Calculated properties

With vdW-DF-cx, we obtain for NiLaCa (Cmcm) a formation enthalpy of -0.2 eV per atom.